Simulation summary

crystal, space group, theory, remark, alloy formation enthalpy from the Pnma parent compounds VO2 and NbO2 [meV per atom]
Nb3VO8, Pm, HSE06, doubtful: it includes the strain energy of another functional's geometry, -106.6